Calculated properties

rVV10 gives Ti2MoSe2Te4 in P3m1 a volume of 26.3 Å³/atom. rev-vdW-DF2 predicts that TaW3Se8 in P-6m2 (under biaxial strain of +1.6% in the (0001) plane, other dimensions fixed) has a calculated band gap of 0.00 eV.